First-principles data

* tetragonal Ti3In (I4/mmm, tetragonal), ε = +2% along [001], all other strain components zero: HSE06 (remark: without LO-TO splitting) top zone-centre optical mode 280 1/cm
* orthorhombic GeCu2O4 (Fddd, orthorhombic), ε_biax = -1% in the (110) plane: r2SCAN magnetic moment per atom 0.00 Bohr magnetons per atom
* tetragonal NaAgHgSiTe4 (I-4, tetragonal): LDA (remark: doubtful: it includes the strain energy of another functional's geometry) ΔHf -0.20 eV/atom
* rhombohedral ordered MgS0.2Se0.2Te0.6 (R3m, rhombohedral): SCAN+rVV10 mh* (harmonic average over directions) 0.576 m₀